Co3GeAl2 (#123)
functional: r²SCAN-L
net magnetic moment μ: 0.25 μB/atom

ordered Hf0.75Ti0.25Ir (#44), -1.5% biaxial strain parallel to (100)
functional: mBEEF
DOS within ~0.2 eV of EF: 0.632 states/eV per atom
strain-induced change in total energy: 10.57 meV atom⁻¹
average in-plane stress (tensile positive): -6.793 GPa

SrSiAsP (#24)
functional: HSE06
volume: 24.1 Å³ per atom

Ti2PbO2 (I4/mmm)
functional: r2SCAN
DOS within ~0.4 eV of EF: 0.649 states/eV per atom
spin polarisation of the electronic states near the Fermi level: 69.57 %
max. Γ phonon freq. (computed cell): 607.1 1/cm
maximum site-projected spin moment: 0.560 μB